First-principles data

We ran DFT (r2SCAN) on the Hf2Pt3Pd (110) surface [P4mm] (d_slab = 7.2 Å) and found that its mean distance to the nearest neighbour is 2.713 Å, its distance between the film's outermost nuclei is 4.733 Å and its shortest distance between two atoms is 2.684 Å.
When the CaCu2O3 (100) surface [Pmmn] (d_slab = 4.1 Å) is calculated with DFT (r2SCAN), the mean distance to the nearest neighbour is 1.902 Å, the distance between the film's outermost nuclei is 2.159 Å and the shortest distance between two atoms is 1.828 Å.
When the GdRuSi (100) surface [P4/nmm] (d_slab = 8.3 Å) is calculated with DFT (PBEsol), the mean distance to the nearest neighbour is 2.539 Å, the distance between the film's outermost nuclei is 6.425 Å and the shortest distance between two atoms is 2.384 Å.
We ran r2SCAN+rVV10 on an isolated sheet of PtTeCl2 [P-1] (2-layer stack) and found that its mean distance to the nearest neighbour is 2.454 Å, its height between the outermost atoms is 13.85 Å and its mean spacing of the layers is 7.412 Å.